DFT results

## Y5Si2O12 (C2/m)
WC results
density of states N(E) averaged over approximately E_F ± 0.4 eV: 0.515 states/eV per atom

## B1 HfN, +5.4% [110]/[001] shear strain
GGA-PBEsol results
room-temperature resistivity: 11.1 uOhm cm
lab value: unstrained HfN (rock-salt, Fm-3m): resistivity = 33 μΩ cm (bulk, approximate)